Calculated properties

HSE06 hybrid DFT predicts that Ba₃C₄N₂ (P2₁/c) has a computed band gap Eg of 3.0 eV.
r2SCAN+rVV10 predicts that Cd₂AsI (Pmn2₁) has a computed band gap Eg of 0.2 eV.
HSE06+D3 predicts that SnGeTeS (R3m) has a computed band gap Eg of 0.6 eV.
r2SCAN meta-GGA gives Na₃B₄C₄ (P6̄m2) a computed band gap Eg of 0.0 eV.